Calculated properties

At the rev-vdW-DF2//r2SCAN+rVV10 level, the reaction N(g) → N(surface) on initially clean Rh(111) after adsorption of 5.4 N atoms per nm² (0.75 nm^2 surface supercell) (remark: r2SCAN+rVV10 missed its lab check; r2SCAN+rVV10's magnetism here may be an artefact) shows a mean energy of reaction for building up this coverage from zero of -5.50 eV. At the RPA@PBEsol//r2SCAN+rVV10 level, the reaction HF(g) → HF(surface, split or whole) on 4H-SiC(000-1) with one H on each top C atom, after adsorbing 1.0 HF per nm² (0.98 nm^2 surface supercell) (remark: r2SCAN+rVV10 missed its lab check on metals; a rebuilt layer, which a real surface needn't reach; on the hexagonally stacked one of this polytype's two terraces) shows a mean energy of reaction for building up this coverage from zero of -0.72 eV. According to r2SCAN+rVV10, the reaction 1/2 F2(g) → F(surface) on initially clean Ru(10-10) after adsorption of 13.1 F atoms per nm² (0.92 nm^2 surface supercell) (remark: this method missed its lab check; r2SCAN+rVV10's magnetism here may be an artefact) has a mean energy of reaction for building up this coverage from zero of -3.25 eV and an average ΔE of reaction over the coverage range from 8.7 per nm² to the present coverage of -2.97 eV. According to r2SCAN+rVV10, the reaction HBr(g) → Br(surface) + 1/2 H2(g) on restructured C54 TiSi₂(001) with 11.5 Br nm⁻² adsorbed on the initially bare surface (1.57 nm^2 surface supercell) (remark: not checked against measurements; a rebuilt layer, which a real surface needn't reach) has a mean energy of reaction for building up this coverage from zero of -1.32 eV. According to HSE06//r2SCAN+rVV10, the reaction HF(g) → HF(surface, split or whole) on initially bare diamond(100), with symmetric dimers (2×1), after adsorbing 1.0 HF per nm² (1.01 nm^2 surface supercell) (remark: r2SCAN+rVV10 missed its lab check on metals; r2SCAN+rVV10's magnetism here may be an artefact) has a mean energy of reaction for building up this coverage from zero of -3.19 eV. At the RPBE//r2SCAN+rVV10 level, the reaction HI(g) → I(surface) + 1/2 H2(g) on initially clean Al(100) after adsorption of 3.1 I atoms per nm² (1.27 nm^2 surface supercell) (remark: r2SCAN+rVV10 missed its lab check; a rebuilt layer, which a real surface needn't reach) shows a mean energy of reaction for building up this coverage from zero of -1.09 eV. According to r2SCAN+rVV10, the reaction O(surface) + Br2(g) → 2 Br(surface) + 1/2 O2(g) on initially clean rutile SnO₂(110) with 3.1 O atoms per nm² each replaced by 2 Br atoms (1.29 nm^2 surface supercell) (remark: not checked against measurements; sensitive to the slab's thickness) has a mean energy of reaction for building up this coverage from zero of -0.78 eV. At the r2SCAN+rVV10 level, the reaction 1/2 F2(g) → F(surface) on initially bare W(100), after adsorbing 1.3 F per nm² (0.80 nm² cell) (remark: this method missed its lab check; r2SCAN+rVV10's magnetism here may be an artefact) shows a mean energy of reaction for building up this coverage from zero of -4.71 eV. At the RPBE//r2SCAN+rVV10 level, the reaction 1/2 Br2(g) → Br(surface) on initially clean Mo(100) after adsorption of 15.2 Br atoms per nm² (0.79 nm^2 surface supercell) (remark: r2SCAN+rVV10 missed its lab check; a rebuilt layer, which a real surface needn't reach; its electronic state is in doubt; r2SCAN+rVV10's magnetism here may be an artefact) shows a mean energy of reaction for building up this coverage from zero of -1.30 eV and an average ΔE of reaction over the coverage range from 10.1 per nm² to the present coverage of -0.30 eV. At the HSE06//r2SCAN+rVV10 level, the reaction O(surface) + F2(g) → 2 F(surface) + 1/2 O2(g) on fluorinated wurtzite-phase ZnO(10-10) in a rearranged configuration carrying F, with O atoms replaced at an areal density of 3.0 nm⁻², each by 2 F (1.34 nm^2 surface supercell) (remark: not checked against measurements; a rebuilt layer, which a real surface needn't reach) shows a mean energy of reaction for building up this coverage from zero of -3.94 eV. At the HSE06//r2SCAN+rVV10 level, the reaction HBr(g) → HBr(surface, split or whole) on initially bare (10-10)-oriented GaN after a surface uptake of 3.0 × 10¹⁴ HBr/cm² (0.99 nm^2 surface supercell) (remark: not checked against measurements) shows a mean energy of reaction for building up this coverage from zero of -3.10 eV and an average ΔE of reaction over the coverage range from 2.0 per nm² to the present coverage of -2.83 eV. According to rev-vdW-DF2//r2SCAN+rVV10, the reaction HF(g) → HF(surface, split or whole) on hydroxylated α-Al2O3(1-102), with 4.1 terminal OH and 4.1 bridging OH per nm², after adsorbing 3.3 HF per nm² (1.22 nm^2 surface supercell) (remark: not checked against measurements; the starting surface has a lower form) has a mean energy of reaction for building up this coverage from zero of -2.21 eV and an average ΔE of reaction over the coverage range from 1.6 per nm² to the present coverage of -2.09 eV. At the RPBE//r2SCAN+rVV10 level, the reaction HBr(g) → HBr(surface, split or whole) on initially bare (110)-oriented GaAs after a surface uptake of 2.2 × 10¹⁴ HBr/cm² (1.35 nm^2 surface supercell) (remark: r2SCAN+rVV10 missed its lab check on metals) shows a mean energy of reaction for building up this coverage from zero of -0.89 eV and an average ΔE of reaction over the coverage range from 0.7 per nm² to the present coverage of -0.92 eV. According to rev-vdW-DF2//r2SCAN+rVV10, the reaction 1/2 Br2(g) → Br(surface) on InP (110) surface, bare before adsorption, with 5.4 × 10¹⁴ Br atoms/cm² adsorbed (1.47 nm^2 surface supercell) (remark: r2SCAN+rVV10 missed its lab check on metals; a rebuilt layer, which a real surface needn't reach) has a mean energy of reaction for building up this coverage from zero of -1.58 eV and an average ΔE of reaction over the coverage range from 4.1 per nm² to the present coverage of -1.42 eV. At the RPBE//r2SCAN+rVV10 level, the reaction H2S(g) → S(surface) + H2(g) on S/Si(100), coverage 3.4 S nm⁻², adsorbed on the clean p(2×2) buckled-dimer reconstruction (1.18 nm^2 surface supercell) (remark: r2SCAN+rVV10 missed its lab check on metals; a rebuilt layer, which a real surface needn't reach) shows a mean energy of reaction for building up this coverage from zero of -1.20 eV. At the r2SCAN+rVV10 level, the reaction I(g) → I(surface) on TiN (100) surface, bare before adsorption, with 1.4 × 10¹⁴ I atoms/cm² adsorbed (0.71 nm^2 surface supercell) (remark: not checked against measurements) shows a mean energy of reaction for building up this coverage from zero of -3.16 eV. At the rev-vdW-DF2//r2SCAN+rVV10 level, the reaction H(surface) + HBr(g) → Br(surface) + H2(g) on Ge(110) with top-site H termination (one H per top Ge atom) and 2.2 Br per nm² substituted for H (1.36 nm^2 surface supercell) (remark: r2SCAN+rVV10 missed its lab check on metals) shows a mean energy of reaction for building up this coverage from zero of -0.92 eV and an average ΔE of reaction over the coverage range from 0.7 per nm² to the present coverage of -0.91 eV. According to rev-vdW-DF2//r2SCAN+rVV10, the reaction N(surface) + 3 HCl(g) → 3 Cl(surface) + NH3(g) on initially bare cubic TaN(100), after replacing 5.2 N per nm² by 3 Cl each (0.77 nm² cell) (remark: not checked against measurements; a rebuilt layer, which a real surface needn't reach; r2SCAN+rVV10's magnetism here may be an artefact; the slab may be too thin; the starting surface has a lower form) has a mean energy of reaction for building up this coverage from zero of -2.86 eV and an average ΔE of reaction over the coverage range from 2.6 per nm² to the present coverage of -1.64 eV. According to RPBE//r2SCAN+rVV10, the reaction 1/2 N2(g) → N(surface) on initially clean Ir(100) after adsorption of 0.9 N atoms per nm² (1.18 nm^2 surface supercell) (remark: r2SCAN+rVV10 missed its lab check) has a mean energy of reaction for building up this coverage from zero of 0.20 eV. At the HSE06//r2SCAN+rVV10 level, the reaction 1/2 H2(g) → H(surface) on initially bare Si0.5Ge0.5(100), with buckled dimers (p(2×2)), after adsorbing 9.8 H per nm² (1.23 nm² cell) (remark: r2SCAN+rVV10 missed its lab check on metals; a rebuilt layer, which a real surface needn't reach; one random arrangement of the alloy) shows a mean energy of reaction for building up this coverage from zero of -0.58 eV and an average ΔE of reaction over the coverage range from 8.2 per nm² to the present coverage of -0.04 eV. At the RPBE//r2SCAN+rVV10 level, the reaction NH2(surface) + HF(g) → F(surface) + NH3(g) on rearranged form of α-cristobalite SiO2(101) with NH2, after replacing 2.5 NH2 per nm² by F (1.63 nm² cell) (remark: not checked against measurements; the surface is metastable, as it has a lower form) shows a mean energy of reaction for building up this coverage from zero of -0.93 eV and an average ΔE of reaction over the coverage range from 1.2 per nm² to the present coverage of -0.89 eV. According to RPBE//r2SCAN+rVV10, the reaction O(surface) + Cl2(g) → 2 Cl(surface) + 1/2 O2(g) on (001) surface of monoclinic WO₃, bare at first, after ligand exchange of 2.8 O per nm² at a ratio of 2 Cl per O (1.08 nm^2 surface supercell) (remark: not checked against measurements) has a mean energy of reaction for building up this coverage from zero of 0.95 eV. At the RPBE//r2SCAN+rVV10 level, the reaction HCl(g) → HCl(surface, split or whole) on initially bare (111)-oriented Cu₂O after a surface uptake of 7.3 × 10¹⁴ HCl/cm² (1.24 nm^2 surface supercell) (remark: not checked against measurements; a rebuilt layer, which a real surface needn't reach) shows a mean energy of reaction for building up this coverage from zero of -0.98 eV and an average ΔE of reaction over the coverage range from 4.8 per nm² to the present coverage of -0.46 eV. At the RPBE//r2SCAN+rVV10 level, the reaction HF(g) → HF(surface, split or whole) on restructured fluorinated hexagonal-La₂O₃(0001) slab with F, after HF adsorption at 1.7 per nm² (1.20 nm^2 surface supercell) (remark: not checked against measurements; a rebuilt layer, which a real surface needn't reach) shows a mean energy of reaction for building up this coverage from zero of -0.62 eV and an average ΔE of reaction over the coverage range from 0.8 per nm² to the present coverage of -0.79 eV. At the rev-vdW-DF2//r2SCAN+rVV10 level, the reaction NH2(surface) + 1/2 Br2(g) → Br(surface) + 1/2 N2(g) + H2(g) on β-Si₃N₄(10-10) terminated by 4.5 NH₂ and 4.5 NH per nm², after substitution of 1.5 NH₂ per nm² by Br (1.32 nm^2 surface supercell) (remark: not checked against measurements) shows a mean energy of reaction for building up this coverage from zero of 0.24 eV. At the RPBE//r2SCAN+rVV10 level, the reaction F(g) → F(surface) on initially bare Pd(111), after adsorbing 15.3 F per nm² (0.79 nm² cell) (remark: r2SCAN+rVV10 missed its lab check; a rebuilt layer, which a real surface needn't reach; its electronic state is in doubt; r2SCAN+rVV10's magnetism here may be an artefact) shows a mean energy of reaction for building up this coverage from zero of -2.66 eV. At the RPBE//r2SCAN+rVV10 level, the reaction O(surface) + 2 HF(g) → 2 F(surface) + H2O(g) on initially clean α-MoO₃(010) after 1:2 replacement of oxygen by fluorine (5.4 O nm⁻² replaced) (1.29 nm^2 surface supercell) (remark: not checked against measurements; a rebuilt layer, which a real surface needn't reach; the slab may be too thin) shows an average ΔE of reaction over the coverage range from 3.1 per nm² to the present coverage of -0.41 eV. According to rev-vdW-DF2//r2SCAN+rVV10, the reaction O(surface) + H2S(g) → S(surface) + H2O(g) on initially bare tetragonal SrTiO3(001), TiO2-ended, after replacing 5.0 O per nm² by S (1.21 nm^2 surface supercell) (remark: not checked against measurements; a rebuilt layer, which a real surface needn't reach) has a mean energy of reaction for building up this coverage from zero of 0.01 eV and an average ΔE of reaction over the coverage range from 2.5 per nm² to the present coverage of 0.27 eV. According to rev-vdW-DF2//r2SCAN+rVV10, the reaction HF(g) → HF(surface, split or whole) on fluorinated anatase TiO2(101), with 5.2 terminal F and 5.2 bridging F per nm², after adsorbing 1.7 HF per nm² (1.16 nm^2 surface supercell) (remark: not checked against measurements; a rebuilt layer, which a real surface needn't reach) has a mean energy of reaction for building up this coverage from zero of -0.50 eV and an average ΔE of reaction over the coverage range from 0.9 per nm² to the present coverage of -0.85 eV. At the HSE06//r2SCAN+rVV10 level, the reaction HCl(g) → HCl(surface, split or whole) on hydroxylated MgO(111) surface (13.1 bridging OH per nm²) after adsorption of 8.7 HCl per nm² (0.92 nm^2 surface supercell) (remark: not checked against measurements; a rebuilt layer, which a real surface needn't reach) shows a mean energy of reaction for building up this coverage from zero of -0.60 eV and an average ΔE of reaction over the coverage range from 6.6 per nm² to the present coverage of -0.41 eV. At the HSE06//r2SCAN+rVV10 level, the reaction O(surface) + 2 HF(g) → 2 F(surface) + H2O(g) on amorphous HfO₂ with F (rearranged, 2.5 O replaced per nm², 2 F added per O removed) (1.20 nm^2 surface supercell) (remark: not checked against measurements; a rebuilt layer, which a real surface needn't reach; one patch of a glass that a learned potential made; the slab may be too thin) shows an average ΔE of reaction over the coverage range from 1.7 per nm² to the present coverage of -1.28 eV. At the RPBE//r2SCAN+rVV10 level, the reaction 1/2 O2(g) → O(surface) on initially bare NiSi(010), in the setting Pnma, whose b is the shortest axis, after adsorbing 14.2 O per nm² (1.13 nm² cell) (remark: not checked against measurements; a rebuilt layer, which a real surface needn't reach; the starting surface has a lower form) shows a mean energy of reaction for building up this coverage from zero of -3.47 eV and an average ΔE of reaction over the coverage range from 10.6 per nm² to the present coverage of -3.51 eV.